Calculated properties

[ωB97M-V//ωB97X-D3(BJ)] anion fragmentation (Nb(CF3)Cl4⁻ → NbCl4 + CF3⁻, gas phase) (remark: not checked against measurements): dissociation energy at 0 K = 3.05 eV
[ωB97M-V//ωB97X-D3(BJ)] gas-phase dissociation SbCl2(OiPr)⁺ → SbCl2⁺ + OiPr (remark: not checked against measurements; the ion is at best metastable): dissociation energy at 0 K = 1.98 eV
[ωB97M-V//ωB97X-D3(BJ)] gas-phase dissociation SbMe2(tBu)⁺ → SbMe2 + tBu⁺ (remark: not checked against measurements): dissociation energy at 0 K = 1.21 eV
[ωB97M-V//ωB97X-D3(BJ)] gas-phase dissociation Pt(CO)2(thf)⁺ → Pt(CO)2 + THF⁺, thf: tetrahydrofuran (remark: not checked against measurements): dissociation energy at 0 K = 2.26 eV
[ωB97M-V//ωB97X-D3(BJ)] gas-phase dissociation BMe2(CH2Ph)⁻ (rearranged) → BMe(CH2Ph) + CH3⁻ (remark: not checked against measurements; the ion is at best metastable): dissociation energy at 0 K = 4.01 eV
[ωB97M-V//ωB97X-D3(BJ)] the gas-phase dissociation Y(NH2)(NMe2)2⁺ → Y(NH2)(NMe2) + NMe2⁺ (rearranged) (remark: not checked against measurements): dissociation energy at 0 K = 2.39 eV
[ωB97M-V//ωB97X-D3(BJ)] gas-phase dissociation SbMe2(NiPr2)⁻ → SbMe(NiPr2) + CH3⁻ (remark: not checked against measurements; the ion is at best metastable): dissociation energy at 0 K = 1.80 eV
[ωB97M-V//ωB97X-D3(BJ)] gas-phase dissociation Ni(NMe2)⁺ → Ni + NMe2⁺ (rearranged) (remark: not checked against measurements; the double hybrid and the other functionals disagree): dissociation energy at 0 K = 1.30 eV